| crystal | symmetry | case | theory | computed energy gap [eV] |
|---|---|---|---|---|
| V2Pt2S6TeSe | Cm | - | HSE06+D3(BJ) | 0.0 |
| tetragonal cesium aluminum telluride CsAlTe₂ | I4/mcm | - | LDA | 1.7 |
| rhombohedral lithium calcium antimonide Li₄CaSb₂ | R3̄m | - | HSE06 | 1.2 |
| orthorhombic PbHg₂ZnTe₂S₂ | Pmm2 | - | TASK | 0.7 |
| monoclinic ordered K₁.₅Rb₀.₅PdO₂ | Cm | - | HSE06 | 3.2 |
| cubic W-Ni-Cu compound WNi₄Cu | F4̄3m | - | r²SCAN+SOC | 0.0 |
| tetragonal lanthanum lutetium vanadium oxide LaLuV₂O₈ | I4̄m2 | -0.5% biaxial strain in the (001) plane | rMS-RPBEl | 3.2 |
| trigonal strontium magnesium oxide SrMgO₂ | P3₁21 | - | evGW@r²SCAN | 5.9 |
| orthorhombic aluminum oxide AlO | Imm2 | - | HSE06 | 3.1 |
| CsRbIBr | Imm2 | - | DD-PBE0 | 6.4 |
| cubic Sc₆Zn₂CO | Fm3̄m | - | HSEsol | 0.0 |
| cubic indium manganese zinc fluoride In₂MnZnF₆ | Fm3̄m | +1% biaxial strain in the (110) plane | r²SCAN+rVV10 | 2.4 |
| tetragonal Au₂ZnGeTe₄ | I4̄2m | - | r2SCAN | 0.0 |
| trigonal gold chromium oxide Au₂CrO₂ | P3̄m1 | - | HISS | 0.0 |
| KSnH | Ama2 | - | HSE06 | 0.9 |
| tetragonal Pd-Ag compound Pd₈Ag | I4/mmm | - | r²SCAN+SOC | 0.0 |